First-principles data

Task: estimate the a collision-limit estimate on CCSD(T)//PBE0-D3(BJ) result for the gas-phase reaction AlH3(NEtMe2) → AlH3 + NEtMe2 (remark: not checked against measurements).
Answer: log10 of an upper bound on the high-pressure rate constant in s⁻¹ (200 °C) 3.1, log10 of an upper bound on the high-pressure rate constant in s⁻¹ (300 °C) 5.6 and log10 of an upper bound on the high-pressure rate constant in s⁻¹ (400 °C) 7.4

Q: What does a collision-limit estimate on ωB97M-V//PBE0-D3(BJ) give for the gas-phase reaction ReBr3 → ReBr2 + Br (remark: not checked against measurements)?
A: The log10 of an upper bound on the high-pressure rate constant in s⁻¹ (200 °C) is -12.2, the log10 of an upper bound on the high-pressure rate constant in s⁻¹ (300 °C) is -7.4 and the log10 of an upper bound on the high-pressure rate constant in s⁻¹ (400 °C) is -4.0.

Q: What does a collision-limit estimate on r²SCAN-D4//PBE0-D3(BJ) give for the gas-phase reaction YCp2F → YCp2 + F (remark: not checked against measurements)?
A: The log10 of an upper bound on the high-pressure rate constant in s⁻¹ (200 °C) is -56.2, the log10 of an upper bound on the high-pressure rate constant in s⁻¹ (300 °C) is -43.5 and the log10 of an upper bound on the high-pressure rate constant in s⁻¹ (400 °C) is -34.6.

Task: estimate the a collision-limit estimate on r²SCAN-D4//PBE0-D3(BJ) result for the gas-phase reaction Ti(NMe2)3(Me-amd) → Ti(NMe2)2(Me-amd) + NMe2 (Me-amd: N,N'-dimethylacetamidinato) (remark: not checked against measurements).
Answer: log10 of an upper bound on the high-pressure rate constant in s⁻¹ (200 °C) -9.4, log10 of an upper bound on the high-pressure rate constant in s⁻¹ (300 °C) -4.2 and log10 of an upper bound on the high-pressure rate constant in s⁻¹ (400 °C) -0.6

Q: What does a collision-limit estimate on ωB97M-V//PBE0-D3(BJ) give for the gas-phase reaction HfCl4(thf) → HfCl4 + THF (thf: tetrahydrofuran) (remark: not checked against measurements)?
A: The log10 of an upper bound on the high-pressure rate constant in s⁻¹ (200 °C) is 7.8, the log10 of an upper bound on the high-pressure rate constant in s⁻¹ (300 °C) is 9.5 and the log10 of an upper bound on the high-pressure rate constant in s⁻¹ (400 °C) is 10.8.

Q: What does a collision-limit estimate on PBE0-D3(BJ) give for the gas-phase reaction ZnF2 → ZnF + F (remark: not checked against measurements)?
A: The log10 of an upper bound on the high-pressure rate constant in s⁻¹ (200 °C) is -36.0, the log10 of an upper bound on the high-pressure rate constant in s⁻¹ (300 °C) is -26.7 and the log10 of an upper bound on the high-pressure rate constant in s⁻¹ (400 °C) is -20.2.

Task: estimate the a collision-limit estimate on r²SCAN-D4//PBE0-D3(BJ) result for the gas-phase reaction Ti(OMe)3(OtBu) → Ti(OMe)2(OtBu) + OMe (remark: not checked against measurements).
Answer: log10 of an upper bound on the high-pressure rate constant in s⁻¹ (200 °C) -23.9, log10 of an upper bound on the high-pressure rate constant in s⁻¹ (300 °C) -16.2 and log10 of an upper bound on the high-pressure rate constant in s⁻¹ (400 °C) -10.8

Q: What does a collision-limit estimate on ωB97M(2)//PBE0-D3(BJ) give for the gas-phase reaction CI3 → CI2 + I (remark: not checked against measurements)?
A: The log10 of an upper bound on the high-pressure rate constant in s⁻¹ (200 °C) is -4.9, the log10 of an upper bound on the high-pressure rate constant in s⁻¹ (300 °C) is -1.2 and the log10 of an upper bound on the high-pressure rate constant in s⁻¹ (400 °C) is 1.4.